With DFT (r2SCAN), we obtain for ScCaNaO3 (C2) a shear modulus of 83.6 GPa and a Young's modulus of 204 GPa.
With DFT (r2SCAN), we obtain for Cu2CaLiP2 (P-3m1) a shear modulus of 49.7 GPa and a Young's modulus of 125 GPa.
Calculations on NiMgN (P4/mmm) with DFT (r2SCAN) yield a shear modulus of 78 GPa and a Young's modulus of 197 GPa.
Measurements on AlPO4 (α-quartz type, P3121) find a shear modulus of 33.02 GPa (298 K, Hill average from single-crystal constants, ultrasonic pulse). With DFT (r2SCAN), we obtain for β-cristobalite AlPO4 (F-43m) a shear modulus of 41 GPa and a Young's modulus of 110 GPa.
With r2SCAN+rVV10, we obtain for Tb2Ba3O5Cl2 (I4/mmm) a shear modulus of 34 GPa and a Young's modulus of 89 GPa.
With DFT (r2SCAN), we obtain for WVC (P3m1) a shear modulus of 169 GPa and a Young's modulus of 424 GPa.
Calculations on B20 RhGe (P2_13) with DFT (PBE) yield a shear modulus of 49 GPa and a Young's modulus of 126 GPa.
With r2SCAN+rVV10, we obtain for LiKS (P4/nmm) a shear modulus of 19 GPa and a Young's modulus of 49 GPa.
With DFT (r2SCAN), we obtain for Lu2ScTe3 (R-3) a shear modulus of 32.4 GPa and a Young's modulus of 83 GPa.
Measurements on VN (Fm-3m) find a shear modulus of 159 GPa (isotropic average). Measurements on VN (cubic, Fm-3m) find a Young's modulus of 380 GPa (298 K). Calculations on VN (P63/mmc) with DFT (r2SCAN) yield a shear modulus of 231 GPa and a Young's modulus of 567 GPa.
With DFT (r2SCAN), we obtain for Ru2BaP2 (I4/mmm) a shear modulus of 52 GPa and a Young's modulus of 133 GPa.
Calculations on Fe2YSi2 (I4/mmm) (no spin) with DFT (r2SCAN) yield a shear modulus of 94 GPa and a Young's modulus of 233 GPa.
With DFT (r2SCAN), we obtain for HfCuCsSe2S (Cmcm) a shear modulus of 26 GPa and a Young's modulus of 64 GPa.
With DFT (PBE), we obtain for MnVB (P-62m) a shear modulus of 199.7 GPa and a Young's modulus of 485 GPa.
With DFT (PBE), we obtain for TiSn2O6 (P42/mnm) a shear modulus of 91.7 GPa and a Young's modulus of 236 GPa.
Calculations on CoYB2 (Pnma) (no spin) with DFT (r2SCAN) yield a shear modulus of 108 GPa and a Young's modulus of 267 GPa.